Computed values

We ran rev-vdW-DF2 on cyclo[CH2CH2CH2CH2CH2CH2] adsorbed on Mo/N-terminated β-Mo2N(001) (remark: this method missed its lab check) and found that its adsorption energy (negative if bound) is -0.68 eV and its formation energy (against CH4(g) and H2(g)) is 3.13 eV. When a palladium atom occupying a germanium lattice site (Pd_Ge) in alpha-GeTe is calculated with r2SCAN+rVV10 (remark: the spin is unsure), the unpaired electrons (charge -1) is 1. We ran HISS on a near-interface N dangling-bond defect (N bonded to two Si) with additional H in Si3N4/Si(001) (distance from interface 1 into the amorphous Si3N4: 4.4 Å) (remark: one site in one model; shallow levels aren't counted; a lower structure may be missing) and found that its stable charge across the gap of Si is 0.00 e. We ran r2SCAN+rVV10 on the removal of one surface atom as SiCl4(g) on Si0.5Ge0.5(100)(2×1) with one H on each dimer atom and 4.9 HCl per nm² adsorbed onto it (A = 1.23 nm² per surface cell) (remark: not checked against measurements; a rebuilt layer, which a real surface needn't reach; an upper bound; one random arrangement of the alloy) and found that its removal energy (at the easiest site found, with any ligands taken from the surface) is 1.71 eV. When the transition state in the aqueous cleavage of the In-O bond of InF2(H2O)-OIn(OH)2(H2O) (a cluster model of In2O3) by OH⁻ (3 further explicit waters, etchant at 1 mol/L, hydrolysis; at this point: In-O breaks) is calculated with B3LYP-D4/C-PCM, the In-O distance (bond to the leaving group) is 2.993 Å and the magnitude of the imaginary frequency is 111 cm-1. When the reaction SiI* → I* + Si* on Ni-terminated δ-Ni2Si(100) (axes b < a < c) is calculated with optB88-vdW//rev-vdW-DF2 (remark: the same calculation in rev-vdW-DF2 missed its lab check; a bond is so stretched that an adsorbate may be little more than its pieces), the activation barrier from the adsorbed reactant is 0.18 eV. When the gas-phase dissociation SiH2MeCl → SiH2Cl + CH3 is calculated with ωB97M-V//ωB97X-D3(BJ) (remark: not checked against measurements), the bond dissociation energy at 0 K is 3.94 eV. When ClF3 adsorbed on bare monoclinic ZrO2(-111) (coverage 0.75 per nm², reacted: split into FCl (on O and Zr) and 2 × F (on Zr), 2 Cl-F bonds opened) is calculated with r2SCAN+rVV10 (remark: not checked against measurements; other products may be lower), the reactive adsorption energy from the gas (negative if exothermic) is -4.23 eV. When the reaction RuH(PF2)2(PF3)2* → RuH(PF2)(PF3)2* + PF2* on Ru(0001) is calculated with rev-vdW-DF2 (remark: the saddle has no imaginary mode on a rigid slab; the path may not begin at the reactant's pose), the Ru-P distance in the transition state (breaking bond) is 2.86 Å, the net Bader charge on the adsorbate in the transition state is -0.51 e and the zero-point correction to the forward barrier is -0.03 eV. We ran r2SCAN+rVV10 on a free-standing (112) film of 6 cation layers cut from tetragonal (P42/nmc) HfO2 (indexed on a 3.6 × 3.6 × 5.2 Å cell, bare, held to its symmetry) (remark: not checked against measurements; keeps its phase only while its symmetry is held) and found that its mean cation Bader charge in cation layer 1 (counted from the surface, mean of both faces) is 2.59 e, its mean cation Bader charge in cation layer 2 (counted from the surface, mean of both faces) is 2.67 e and its mean cation Bader charge in cation layer 3 (counted from the surface, mean of both faces) is 2.68 e. When an In atom (bonded to 6 O; 3.85 Å from the defect) at an O vacancy (charge +2; the missing O was bonded to 3 In and 1 Ga; nearest metals In at 2.0 Å, In at 2.4 Å, In at 2.7 Å, Ga at 2.9 Å and In at 3.2 Å) in amorphous 4:2:3 indium-gallium-zinc oxide is calculated with r²SCAN (remark: such values missed their lab check, which had only other elements; a learned potential made the glass), the quadrupole coupling C_Q of ¹¹⁵In is -159 MHz and the field-gradient asymmetry η is 0.70. When WOCl4 adsorbed on amorphous Si3N4, surface groups: 4.3 NH2/nm² + 4.3 NH/nm² (slab cell with a surface area of 1.16 nm²) is calculated with transition-state theory on ωB97M-V//r2SCAN+rVV10 (remark: not checked against measurements; includes a surface proton's move; one patch of a glass that a learned potential made; the slab has a lower form), the Arrhenius activation energy of molecular desorption (250 °C) is 1.95 eV, the log10 of the rate constant of molecular desorption in s⁻¹ (150 °C) is -4.7, the log10 of the rate constant of molecular desorption in s⁻¹ (250 °C) is -0.2, the log10 of the rate constant of molecular desorption in s⁻¹ (350 °C) is 2.8 and the log10 of the rate constant of molecular desorption in s⁻¹ (450 °C) is 4.9. When a sulfur atom occupying an oxygen lattice site (S_O) in beta-Ga2O3 (3-fold O site (2 Ga_oct neighbors), q = 0, n_def = 1e20 cm⁻³) is calculated with r2SCAN + T-matrix and Boltzmann transport (remark: this method missed its lab check), the mean phonon-defect scattering rate (1.5 THz) is 0.39 ns⁻¹, the mean phonon-defect scattering rate (2 THz) is 1.8 ns⁻¹, the mean phonon-defect scattering rate (3 THz) is 11 ns⁻¹, the mean phonon-defect scattering rate (4 THz) is 50 ns⁻¹ and the mean phonon-defect scattering rate (6 THz) is 51 ns⁻¹. We ran RPBE-D3//r2SCAN+rVV10 on atomic O adsorbed on bare anatase TiO2(001) (coverage 0.78 per nm²) (remark: not checked against measurements; the real surface's reconstruction is left out; a bond of the surface opens) and found that its adsorption energy (negative if bound) is -2.81 eV and its adsorption energy (against half a free O2 molecule) is 0.08 eV. We ran HSE06 on r2SCAN geometries on a Ga atom (with a share of the trapped electrons; neighbours O at 1.93, 1.94 and 2.05 Å; nearest metal Zn at 2.70 Å; 1.95 Å from the defect) at an O vacancy holding one H (charge -1; as H on metal; the missing O was bonded to 1 In, 2 Ga and 1 Zn; nearest metals Ga at 2.0 Å, Zn at 2.0 Å, Ga at 2.2 Å, In at 2.4 Å and Zn at 3.3 Å) in a-InGaZnO4 (remark: such values missed their lab check; a learned potential made the glass; it may ionize in a larger cell; metals trap two of the electrons, and in HSE06 such forms are almost never as stable as charge +1) and found that its quadrupole coupling C_Q of ⁷¹Ga is 30.8 MHz and its field-gradient asymmetry η is 0.41. We ran TASK on r2SCAN geometries on 4H-SiC (P63mc) with Sb on 1.56% of the C sites (7.6×10²⁰ cm⁻³) (periodic array of neutral dopants, site beside 4 Si (hexagonal), at the undoped r2SCAN lattice, site symmetry 3m, no spin-orbit coupling) (remark: the same calculation in HSE06 missed its lab check; another form is close in energy, and other methods may prefer it) and found that its calculated change in the band gap (undoped host with as many electrons in jellium) is -0.020 eV, its optical effective mass (undoped host with as many electrons in jellium) is 0.407 m_e and its unscreened plasma energy (undoped host with as many electrons in jellium) is 1.60 eV. We ran HSE06 on r2SCAN geometries on an In atom (bonded to 6 O at 2.11 to 2.41 Å) in amorphous In-Ga-Zn oxide (In:Ga:Zn = 10:1:1) (defect-free, quenched sample 4) (remark: such values missed their lab check, which had only other elements; a learned potential made the glass) and found that its quadrupole coupling C_Q of ¹¹⁵In is 226 MHz. We ran DD-PBE0 on HSE06 geometries on the nitrogen–nitrogen complex (N_O–N_O) in alpha-Al2O3 (charge +2, spin 1, about C1 symmetry, nucleus: Al with 5 O at 1.84 to 1.97 Å and 1 N at 2.05 Å, 2.05 Å from the atom with the most spin) (remark: the isotropic part lacks core polarization) and found that its isotropic ²⁷Al hyperfine coupling a is 20.4 MHz and its axial ²⁷Al hyperfine coupling b (A∥ = a + 2b) is 3.75 MHz. When a surface Ti atom (bonded to 5 N, and to Cl of the adsorbate; 0.1 Å below the adsorbate-free surface's top heavy atom; one of 3 alike) beside the adsorbed product of the step HfCl4 → HfCl3* + Cl* on clean TiN(100) slab (coverage 0.86 × 10¹⁴ cm⁻²) is calculated with r2SCAN+rVV10 (remark: the program warned about the relaxation's electronic state; the product may have lower forms), the shortest bond length Ti-N is 2.04 Å, the longest bond length Ti-N is 2.23 Å and the bond length Ti-Cl (to the adsorbate) is 2.82 Å. We ran HSE06 on r2SCAN geometries on an O atom (bonded to 2 Ga and 1 Zn; 2.79 Å from the defect) at interstitial H (charge -1; as H on metal; nearest metals Ga at 1.6 Å, Ga at 2.2 Å, Ga at 3.2 Å, Ga at 3.3 Å and In at 3.4 Å) in amorphous 1:4:1 indium-gallium-zinc oxide (remark: such values missed their lab check; a learned potential made the glass; usually not the lowest form at this charge; includes a lasting rearrangement of the glass) and found that its quadrupole coupling C_Q of ¹⁷O is 5.83 MHz. When the gas-phase dissociative electron attachment e⁻ + ZnCpEt → ZnEt + Cp⁻ is calculated with ωB97M-V//ωB97X-D3(BJ) (remark: not checked against measurements), the thermochemical threshold energy at 0 K is 1.28 eV. When an aluminum vacancy defect (Vac_Al) in AlN (charge 0, spin 3/2, about C3v symmetry, nucleus: N with 4 Al at 1.88 to 1.91 Å, 5.04 Å from the atom with the most spin, mean of 3 alike) is calculated with PBEsol on HSE06 geometries, the isotropic ¹⁴N hyperfine coupling a is 0.70 MHz, the axial ¹⁴N hyperfine coupling b (A∥ = a + 2b) is 0.67 MHz, the quadrupole coupling eQVzz/h of ¹⁴N is 0.20 MHz and the net spin on the atom (in its Voronoi cell) is 0.036 electrons. When gaseous SnH(OH)2⁻ (singlet, anion of: hydridodihydroxotin) is calculated with ωB97X-D3(BJ), the Hirshfeld charge on the Sn atom is 0.00 e, the Hirshfeld charge on the lone H on the central Sn is -0.22 e and the Hirshfeld charge on each hydroxo ligand is -0.39 e. When Y on Zr's site in HfZrO4 in P-1 (an ordered alloy) is calculated with DD-RSH-CAM, the distance from the Y atom to its nearest neighbour, O (charge +1) is 2.17 Å, the displacement of the Y atom from the lattice site (charge +1) is 0.20 Å, the distance from the Y atom to its nearest neighbour, O (charge -1) is 2.17 Å and the displacement of the Y atom from the lattice site (charge -1) is 0.04 Å. We ran optB88-vdW on rev-vdW-DF2 geometries on an ordered monolayer of the phosphonic acid C12H11O3P (R-PO(OH)2 → RPO3H* + ½ H2, R = biphenyl-4-yl) on bare Cu(111) (5.21 molecules per nm², 2 per cell) (remark: this kind of calculation missed its lab check; such changes were mostly too negative; noisy by about 0.05 eV) and found that its change in work function on coating is -1.24 eV. We ran rev-vdW-DF2//r2SCAN+rVV10 on the reaction N-H* + HfCl4 → N-HfCl3* + HCl on amorphous Si2N2O with 1.7 NH2, 3.4 OH and 3.4 NH per nm² (1.18 nm² cell) (remark: r2SCAN+rVV10 missed its lab check on barriers; a lower path may exist; its edge-sharing tetrahedra may be unusually reactive; one patch of a glass that a learned potential made; the slab has a lower form) and found that its transition-state energy (relative to the separated reactants) is -0.07 eV. We ran r2SCAN+rVV10 on layered hexagonal phase of AlN containing calcium at 8.33% and tantalum at 4.17% of the cation sites, constrained to stay flat (fully relaxed, single Al42Ca4Ta2N48 SQS) and found that its effective coordination number of Al is 4.5, its mean bond length of Al is 1.957 Å, its effective coordination number of Ca is 4.9, its mean bond length of Ca is 2.233 Å, its effective coordination number of Ta is 4.6 and its mean bond length of Ta is 1.989 Å. We ran HSE on Sn vacancy in freestanding monolayer 1T-SnS2 (remark: the same atoms are lower as another defect; depends on the cell's size; not checked against measurements) and found that its formation energy when neutral (from α-Sn) is 4.18 eV, its formation energy when neutral (Sn-rich) is 4.18 eV and its formation energy when neutral (S-rich) is 2.82 eV. When one Ta atom on a free-standing octahedral (1T) HfSe2 monolayer missing one Se atom from the upper face and a nearest Se atom from the lower face (relaxed adsorbed position, 46 atoms per periodic cell of the sheet) is calculated with HSE06+rVV10 on r2SCAN+rVV10 geometries (remark: the spin state depends on the k-mesh), the highest filled level relative to the vacuum (on the atom's side) is -4.81 eV and the lowest empty level relative to the vacuum (on the atom's side) is -4.51 eV. We ran r²SCAN on Y,Ti-codoped t-Hf0.5Zr0.5O2 (P42/nmc) with 12.5% Y and 6.25% Ti on the cation sublattice and 3.12% of O sites vacant for charge compensation (fully relaxed, single Hf13Zr13Y4Ti2O62 SQS) (remark: not checked against measurements; the tetragonal cell is distorted, and is tetragonal only on average) and found that its calculated band gap (counting any defect levels) is 3.81 eV. We ran PBE0-D3(BJ) on the gas-phase reaction [In(NEtMe)3]2 → 2 In(NEtMe)3 (remark: not checked against measurements) and found that its dissociation enthalpy at 298 K is 185.7 kJ/mol and its reaction entropy at 298 K and 1 bar is 253 J/(mol K). We ran r2SCAN+rVV10 on perovskite CaTiO3 with 6 Sn for Ti in 8 formula units (one quasi-random cell, stress-free, space group P21) (remark: not checked against measurements) and found that its share of O in the valence band edge is 0.94, its share of O in the conduction band edge is 0.40, its share of Sn in the conduction band edge is 0.30, its share of Ti in the conduction band edge is 0.24 and its share of Ca in the conduction band edge is 0.06.